First-principles data

According to HSE06, titanium substituting for hafnium next to aluminum substituting for hafnium (Ti_Hf–Al_Hf) in HZO (HfZrO4) (Pc) (polar orthorhombic phase, Hf and Zr in alternate (001) planes, charge 0, spin 1/2, about C1 symmetry, nucleus: Ti with 7 O at 1.84 to 2.71 Å, part of the defect, 2.71 Å from the atom with the most spin) (remark: transition-metal guests' couplings missed their lab check; a lower, rearranged state exists) has a smallest-magnitude principal value of the ⁴⁷Ti hyperfine tensor of 0.82 MHz, an intermediate-magnitude principal value of the ⁴⁷Ti hyperfine tensor of 1.04 MHz, a largest-magnitude principal value of the ⁴⁷Ti hyperfine tensor of 1.05 MHz and a core-polarization (CP) term of the ⁴⁷Ti contact hyperfine interaction of -0.31 MHz.